First-principles data

methylated amorphous SiO2 (a model of SiOCH), with 2.8 Si-CH3 and 1.4 OH per nm², N2H4 adsorbed on a full inhibitor layer of acetic acid (bound by AcOH + OH* → C2H3O2* + H2O; 0.7 per nm²), 1.45 nm² cell
functional: transition-state theory on r2SCAN+rVV10
remark: this method missed its lab check on layers' densities and losses; one patch of a glass that a learned potential made; the slab may have a lower form
log10 of the molecular desorption rate constant in s⁻¹ at 150 °C: 12.0

clean Ru(0001), bis(cyclopentadienyl)dimethylhafnium adsorbed on a full inhibitor layer of acetic acid (bound by AcOH → C2H3O2* + ½ H2; 7.6 per nm²), 1.57 nm² surface unit cell
functional: transition-state theory on optB88-vdW//r2SCAN+rVV10
remark: not checked against measurements; with estimated vibrations
log10 of the molecular desorption rate constant in s⁻¹ at 150 °C: 11.7
log10 of the molecular desorption rate constant in s⁻¹ at 250 °C: 12.9

clean Cu(111), (cyclopentadienyl)tris(dimethylamido)hafnium adsorbed on a full inhibitor layer of butyltrihydroxysilane (bound by Si(nBu)(OH)3 → SiC4H11O3* + ½ H2; 5.4 per nm²), less one molecule per cell,, 1.48 nm² surface unit cell
functional: transition-state theory on optB88-vdW//r2SCAN+rVV10
remark: not checked against measurements; the reference layer relaxed to a lower form; with estimated vibrations
log10 of the molecular desorption rate constant in s⁻¹ at 150 °C: 11.2
log10 of the molecular desorption rate constant in s⁻¹ at 250 °C: 12.7

clean W(110), bis(ethylbenzene)molybdenum adsorbed on a full inhibitor layer of butanethiol (bound by BuSH → C4H9S* + ½ H2; 6.1 per nm²), less one molecule per cell,, 1.48 nm² surface unit cell
functional: transition-state theory on optB88-vdW//r2SCAN+rVV10
remark: not checked against measurements; a structure isn't fully relaxed; the reference layer relaxed to a lower form; with estimated vibrations
log10 of the molecular desorption rate constant in s⁻¹ at 150 °C: 10.1
log10 of the molecular desorption rate constant in s⁻¹ at 250 °C: 11.7
log10 of the molecular desorption rate constant in s⁻¹ at 350 °C: 12.8

clean (100) surface of TiN, dicarbonyl(cyclopentadienyl)(ethyl)ruthenium adsorbed on a full inhibitor layer of acetylacetone (enol) (bound by Hacac → C5H7O2* + ½ H2; 3.4 per nm²), less one molecule per cell,, 1.78 nm² surface unit cell
functional: transition-state theory on optB88-vdW//r2SCAN+rVV10
remark: not checked against measurements; its electronic state is in doubt; with estimated vibrations
log10 of the molecular desorption rate constant in s⁻¹ at 150 °C: 12.1

a-HfO2 slab with 6.7 surface OH per nm², (cyclopentadienyl)tris(dimethylamido)hafnium adsorbed on a full inhibitor layer of 1-octanethiol (bound by OctSH + OH* → C8H17S* + H2O; 4.2 per nm²), 1.19 nm² surface unit cell
functional: transition-state theory on r2SCAN+rVV10
remark: not checked against measurements; one patch of a glass that a learned potential made; with estimated vibrations
log10 of the molecular desorption rate constant in s⁻¹ at 150 °C: 12.0